First-principles data

SiO2 (amorphous, 4.1 surface OH per nm²), C atom (in C2H4O; bonded to H, O and C, and to O of the surface) of reacted MeCHO (inserted into a surface Si-O bond), surface coverage 0.69 nm⁻² | r2SCAN ΔSCF on r2SCAN+rVV10 geometries (remark: its lab check passed, but had no case like this; one small patch, and a learned potential made the glass; the surface is metastable, as it has a lower form; other products may be lower) | carbon 1s ionisation energy referred to the adsorbate-free surface's vacuum level after calibration against a single measured line 294.12 eV